{"compound": "cesium silver selenide (CsAgSe)", "space_group": "Cmcm, #63", "method": "r²SCAN", "lowest optical phonon at the zone centre (negative if imaginary) [cm⁻¹]": 20.34}
{"compound": "Pd-Co compound PdCo4", "space_group": "C2/m, #12", "method": "SevenNet-l3i5 (machine-learned potential)", "lowest optical phonon at the zone centre (negative if imaginary) [cm⁻¹]": 109.9}
{"compound": "Y4SeS2", "space_group": "R-3m, #166", "method": "MACE-MPA-0 (machine-learned potential)", "lowest optical phonon at the zone centre (negative if imaginary) [cm⁻¹]": 59.21}
{"compound": "Pd4Te3SeCl8", "space_group": "Cm", "method": "MACE-MPA-0+D3(BJ) (machine-learned potential)", "lowest optical phonon at the zone centre (negative if imaginary) [cm⁻¹]": -68.83}
{"compound": "Fe-Ni-Pd compound Fe2NiPd", "space_group": "P4/nmm, #129", "method": "GGA-PBEsol", "lowest optical phonon at the zone centre (negative if imaginary) [cm⁻¹]": 58.35}
{"compound": "Nb-V-Ir compound NbVIr10", "space_group": "C2/m, #12", "method": "GGA-PBEsol", "lowest optical phonon at the zone centre (negative if imaginary) [cm⁻¹]": 94.53}
{"compound": "Zn3Hg2STe4", "space_group": "R3m, #160", "method": "GGA-PBEsol", "lowest optical phonon at the zone centre (negative if imaginary) [cm⁻¹]": 17.05}
{"compound": "copper silicide (Cu8Si)", "space_group": "I4/mmm, #139", "method": "GFN1-xTB (tight binding)", "lowest optical phonon at the zone centre (negative if imaginary) [cm⁻¹]": 76.15}
{"compound": "Cs4TiO4", "space_group": "C2/m", "method": "MACE-MPA-0 (machine-learned potential)", "remark": "doubtful: it relaxed to a cell whose proportions differ from the given one's by over 8%", "lowest optical phonon at the zone centre (negative if imaginary) [cm⁻¹]": -209.1}
{"compound": "Li6Pb4TaNbN8", "space_group": "C2, #5", "method": "PET-MAD-S 1.6 (machine-learned potential)", "lowest optical phonon at the zone centre (negative if imaginary) [cm⁻¹]": 36.16}
{"compound": "zirconium titanium indium carbide (Zr3TiIn2C2)", "space_group": "P3m1, #156", "method": "SevenNet-l3i5 (machine-learned potential)", "lowest optical phonon at the zone centre (negative if imaginary) [cm⁻¹]": 50.25}
{"compound": "GaB3P2Sb2", "space_group": "Amm2, #38", "method": "PET-OMAD-S (machine-learned potential)", "lowest optical phonon at the zone centre (negative if imaginary) [cm⁻¹]": 34.64}
{"compound": "HgCd3SeTe3", "space_group": "Cm, #8", "method": "PET-OMAD-S+D3(BJ) (machine-learned potential)", "lowest optical phonon at the zone centre (negative if imaginary) [cm⁻¹]": 16.88}
{"compound": "strontium tin zirconium oxide (Sr2SnZr3O9)", "space_group": "P4/mmm, #123", "method": "MACE-MPA-0 (machine-learned potential)", "lowest optical phonon at the zone centre (negative if imaginary) [cm⁻¹]": -156.0}
{"compound": "In3AlP2Sb2", "space_group": "P-4m2, #115", "method": "MACE-MPA-0 (machine-learned potential)", "lowest optical phonon at the zone centre (negative if imaginary) [cm⁻¹]": 38.88}
{"compound": "Ti4InSiC2", "space_group": "P-6m2", "method": "HSE", "lowest optical phonon at the zone centre (negative if imaginary) [cm⁻¹]": 85.17}